Simulation summary

Q: What does r²SCAN give for InHf₂ZrN₂ (space group P6₃/mmc, No. 194)?
A: The magnetic moment per atom is 0.0 Bohr magnetons per atom.

Q: What does r²SCAN+rVV10 give for Sr₂Pt₃ZnSi₄ (space group P-4m2, No. 115)?
A: The magnetic moment per atom is 0.0 Bohr magnetons per atom.